Calculated properties

When the 119Sn Mössbauer resonance in KPbSnBr5 (C2/c, #15) is calculated with r2SCAN+rVV10, the Sn isomer shift relative to CaSnO3 or SnO2 is 3.92 mm/s, the Sn quadrupole splitting is 0.62 mm/s, the tin electric field gradient (Vzz) is -6.91 ×10²¹ V/m² and the (Vxx − Vyy)/Vzz at the Sn site is 0.69.
When the 119Sn Mössbauer spectrum of Ti3Pd6Sn (P-1) is calculated with DFT (r2SCAN), the Sn isomer shift relative to CaSnO3 or SnO2 is 1.56 mm/s, the Sn quadrupole splitting is 0.92 mm/s, the tin electric field gradient (Vzz) is -10.2 ×10²¹ V/m² and the (Vxx − Vyy)/Vzz at the Sn site is 0.77.
When the 119Sn Mössbauer resonance in Y2SnI2 (R-3m, #166) is calculated with r2SCAN+rVV10, the Sn isomer shift relative to CaSnO3 or SnO2 is 1.85 mm/s, the Sn quadrupole splitting is 0.03 mm/s, the tin electric field gradient (Vzz) is -0.33 ×10²¹ V/m² and the (Vxx − Vyy)/Vzz at the Sn site is 0.00.
We ran DFT (r2SCAN) on the 119Sn Mössbauer resonance in Sr5Sn2Bi (I4/mcm, #140) and found that its Sn isomer shift relative to CaSnO3 or SnO2 is 1.87 mm/s, its Sn quadrupole splitting is -1.82 mm/s, its tin electric field gradient (Vzz) is 21.8 ×10²¹ V/m² and its (Vxx − Vyy)/Vzz at the Sn site is 0.23.
When the 119Sn Mössbauer resonance in InSn2I5 (I4/mcm, #140) is calculated with r2SCAN+rVV10, the Sn isomer shift relative to CaSnO3 or SnO2 is 3.81 mm/s, the Sn quadrupole splitting is -0.83 mm/s, the tin electric field gradient (Vzz) is 9.41 ×10²¹ V/m² and the (Vxx − Vyy)/Vzz at the Sn site is 0.59.
When the 119Sn Mössbauer resonance in Tb2Ni2Sn (Immm, #71) is calculated with DFT (r2SCAN), the Sn isomer shift relative to CaSnO3 or SnO2 is 1.56 mm/s, the Sn quadrupole splitting is -0.11 mm/s, the tin electric field gradient (Vzz) is 1.27 ×10²¹ V/m² and the (Vxx − Vyy)/Vzz at the Sn site is 0.38.
We ran DFT (r2SCAN) on the 119Sn Mössbauer resonance in Mg2Pd3Sn3 (P63/mcm, #193) and found that its Sn isomer shift relative to CaSnO3 or SnO2 is 2.15 mm/s, its Sn quadrupole splitting is -1.55 mm/s, its tin electric field gradient (Vzz) is 17.8 ×10²¹ V/m² and its (Vxx − Vyy)/Vzz at the Sn site is 0.57.
We ran r2SCAN+rVV10 on the 119Sn Mössbauer resonance in Sn2Sb (I4/mmm, #139) and found that its Sn isomer shift relative to CaSnO3 or SnO2 is 3.00 mm/s and its Sn quadrupole splitting is 0.03 mm/s.
When the 119Sn Mössbauer spectrum of CaAu6Sn (P-1) is calculated with DFT (r2SCAN), the Sn isomer shift relative to CaSnO3 or SnO2 is 2.29 mm/s, the Sn quadrupole splitting is -1.26 mm/s, the tin electric field gradient (Vzz) is 13.4 ×10²¹ V/m² and the (Vxx − Vyy)/Vzz at the Sn site is 0.92.
We ran r2SCAN+rVV10 on the 119Sn Mössbauer resonance in Au2SnTe3 (Imm2, #44) and found that its Sn isomer shift relative to CaSnO3 or SnO2 is 2.31 mm/s, its Sn quadrupole splitting is 0.67 mm/s, its tin electric field gradient (Vzz) is -7.34 ×10²¹ V/m² and its (Vxx − Vyy)/Vzz at the Sn site is 0.79.
We ran DFT (r2SCAN) on the 119Sn Mössbauer resonance in Pd9Au2Sn (P4/mmm, #123) and found that its Sn isomer shift relative to CaSnO3 or SnO2 is 1.48 mm/s, its Sn quadrupole splitting is 0.26 mm/s, its tin electric field gradient (Vzz) is -3.18 ×10²¹ V/m² and its (Vxx − Vyy)/Vzz at the Sn site is 0.00.
We ran DFT (r2SCAN) on the 119Sn Mössbauer resonance in Mg8Ga3Sn2 (Cmmm, #65) and found that its Sn isomer shift relative to CaSnO3 or SnO2 is 1.87 mm/s, its Sn quadrupole splitting is -0.71 mm/s, its tin electric field gradient (Vzz) is 8.58 ×10²¹ V/m² and its (Vxx − Vyy)/Vzz at the Sn site is 0.13.